We ran DFT (PBE) on S substituting for N (next to 1 Al and 5 Sc) in Sc3AlN4 (I4/mmm) (1 in 16) and found that its unit-cell parameter a is 4.542 Å, its lattice constant c is 8.816 Å, its average distance from the impurity site to the 6 nearest atoms is 2.415 Å and its volume change per atom is 4.415 %.